orthorhombic I3Br2Cl (space group Cmcm) by r2SCAN+rVV10 → shear modulus 7 GPa, Young's modulus 18 GPa
orthorhombic chromium monoboride by PBE → shear modulus 223 GPa, Young's modulus 536 GPa